At the r2SCAN+rVV10//rev-vdW-DF2 level, the reaction MoO2(acac)2* → MoO2(CH3C(O)CC(CH3)O)(acac)* + H* on Mo(110) precovered with 9.1 NH per nm² (1.75 nm² cell, acac: acetylacetonate) (remark: the same calculation in rev-vdW-DF2 missed its lab check on clean surfaces' barriers; the layer has a lower arrangement that the search missed; the layer rearranges into a higher form than its reference, and a lower one may exist) shows an energy of the transition state less that on the clean surface, both relative to the gas of 1.30 eV.
According to rev-vdW-DF2, AlCl2(ads) → AlCl(ads) + Cl(ads) on Al/Cu-terminated η2-CuAl(001) in the b < c < a axis setting (remark: this method puts whole depositions too far uphill) has a reaction energy (each species adsorbed separately) of 0.00 eV.
According to r2SCAN+rVV10, one V atom on free-standing monolayer 1H-WSe2 with two neighbouring Se vacancies in the upper face (where it lands from above) (remark: this method missed its lab check) has a height above the sheet's mid-plane of 1.86 Å.
According to CCSD(T) with measured sublimation enthalpies and rev-vdW-DF2's formation energy of the solid, the reaction MoF5(g) + 13/4 SiH2I2(g) → MoSi2(s) + 5/4 SiF4(g) + 13/2 HI(g) has a reaction enthalpy at 298 K of -5.77 eV.
At the HSE06 on r2SCAN geometries level, a Zn atom (neighbours O at 1.88, 1.90 and 1.92 Å; nearest metal Ga at 2.69 Å; 3.62 Å from the defect) at an O vacancy holding one H (charge 0; as H on metal; the missing O was bonded to 3 Ga; nearest metals Ga at 2.2 Å, Ga at 2.3 Å, Ga at 2.4 Å, Ga at 2.7 Å and Zn at 3.0 Å) in amorphous Ga-Zn-O with Ga:Zn = 2:1 (remark: a learned potential made the glass; this form is never the stable one in HSE06) shows a net s spin on the atom (in its PAW sphere) of 0.010 electrons, a net p spin on the atom (in its PAW sphere) of 0.025 electrons and a net d spin on the atom (in its PAW sphere) of 0.016 electrons.
At the HSE06 ΔSCF on r2SCAN+rVV10 geometries level, a surface Si atom (bonded to H and 2 Si, and to O of the adsorbate; 0.1 Å above the adsorbate-free surface's top heavy atom) beside intact adsorbed OH on Si(100)-(2×1) with two H atoms per dimer, one at each end (coverage 0.85 per nm²) (remark: its lab check passed, but had no case like this; a bond of the surface opens) shows a core-level Si 2p3/2 binding energy (from the vacuum level of the adsorbate-free surface, calibrated to one measured line) of 104.98 eV and a core-level Si 2p3/2 binding-energy shift (relative to the substrate's own line) of 1.07 eV.
According to PBEsol on r2SCAN+rVV10 geometries, a free-standing ZrO2 slab (parent phase: polar orthorhombic Pca21, orientation: (001), cation layers: 6) (polar axis c, 1×2 cell, with 2 × (OH⁻ added on the positive face and H⁺ added on the negative face), doped with 2 Sc for Zr and 1 O vacancy per 53 Å² cell, dopants in the outermost cation layer at the polarization's positive face) (remark: the same calculation in r2SCAN+rVV10 missed its lab check; includes a lasting rearrangement of the host; the doped film is only metastable with the dopants in the middle; includes a lasting rearrangement of the host with the dopants in the middle; includes a rearrangement of a face with the dopants in the middle) has a segregation energy from the film's middle (negative if favorable) of -0.154 eV per Sc.
At the TASK level, oxygen vacancy near the GeO2/Ge(001) interface (0.4 Å into the amorphous GeO2 from interface 1, at a site bonded to 2 Ge) (remark: one site in one model; a metastable level in HSE06; the same calculation in HSE06 missed its lab check) shows a transition level above valence band of Ge (-1/-2) of 0.58 eV.
According to PBE0-D3(BJ)/SMD//B3LYP-D4, the aqueous cleavage of the Si-O bond of Si(OH)3-OH by water (helped by H2PO4⁻) (3 further explicit waters, etchant at 1 mol/L, associative path) (remark: this method missed its lab check; the change with temperature is unreliable) has a log10 of the Eyring rate per bond in s⁻¹ (80 °C, 1 mol/L of etchant) of 2.9 and a log10 of the Eyring rate per bond in s⁻¹ (160 °C, 1 mol/L of etchant) of 3.0.
At the LAK on r2SCAN geometries level, an O atom (bonded to 2 Ga and 1 Zn; 3.15 Å from the defect) at an O vacancy with one H 2.5 Å away (charge +1; as H on metal; the missing O was bonded to 3 Ga; the metals nearest to the vacant site are Ga at 1.8 Å, Ga at 2.2 Å, Ga at 2.3 Å, Zn at 2.8 Å and Ga at 3.1 Å) in amorphous indium gallium zinc oxide with an atomic ratio of In:Ga:Zn = 1:4:1 (remark: such values missed their lab check; a learned potential made the glass) shows a quadrupole coupling C_Q of ¹⁷O of 4.65 MHz.
At the r2SCAN + harmonic transition-state theory level, an O vacancy near the interface of HfO2/SiO2 on the Si(110) substrate (0.9 Å into the amorphous HfO2 from interface 2, the first interface of SiO2 with HfO2, total charge +1, reaction: H in the O vacancy → the vacancy + H on a nearby anion) (remark: one path at one site in one model; the products have a lower arrangement; only H's modes are counted; no tunnelling; not checked against measurements) shows a kinetic isotope effect on the reverse rate, hydrogen over deuterium (at 125 °C) of 4.2 and a kinetic isotope effect on the reverse rate, hydrogen over deuterium (at 400 °C) of 2.5.
At the HSE06 on r2SCAN geometries level, an O atom (bonded to 3 In at 2.01 to 2.11 Å) in amorphous In-Ga-O with In:Ga = 3:1 (defect-free, quenched sample 7) (remark: such values missed their lab check; a learned potential made the glass) shows a quadrupole coupling C_Q of ¹⁷O of 5.96 MHz.
At the PBEsol on r2SCAN+rVV10 geometries level, a polar Pca2_1 HfO2(001) slab between the (110) faces of two tungsten electrodes shorted together (8 cation planes thick, bcc W strained to fit the film, abrupt single-domain model, polarization counted from cubic fluorite, with 1/2 N added for each outermost cation at its top interface, polarized toward the top interface) (remark: not checked against measurements; includes any change in the interface's reconstruction) shows an energy change from the stoichiometric interface (relative to N2 at 0 K, uncorrected) of -2.08 eV per N added.
According to PBEsol on r2SCAN geometries, chromium diffusing interstitially in WC [P-6m2] (remark: not checked against measurements) has a migration barrier (within the (001) plane) of 2.50 eV, a upper bound on the migration barrier (in all three dimensions) of 3.73 eV and a solution energy at the highest saddle (against bulk Cr) of 10.17 eV.
According to PBEsol on HSE06 geometries, a v_P-N_P pair in GaP (charge 0, spin 1/2, about C1 symmetry, nucleus: Ga with 4 P at 2.36 to 2.37 Å, 3.93 Å from the atom with the most spin) (remark: this charge is never the stable one; the isotropic part lacks core polarization) has an isotropic ⁶⁹Ga hyperfine coupling a of 82.4 MHz and an axial ⁶⁹Ga hyperfine coupling b (A∥ = a + 2b) of 4.04 MHz.
According to r2SCAN+rVV10, the band of the symmetric N-C stretch of CH3 bonded to N (mixed with the Si-O stretch of OH bonded to Si; Si-N stretch of N bonded to two C and Si; the lower in wavenumber of 2 such; one mode per cell) at the reacting site after the step O-H* + SiMe2(NMe2)2 → O-SiMe(NMe2)2* + CH4 on amorphous SiO2 with 4.1 OH per nm² (1.5 nm² cell) (remark: not checked against measurements; one small patch, and a learned potential made the glass; the product may have lower forms) has an infrared intensity (per cell, field normal to the surface) of 78 km/mol.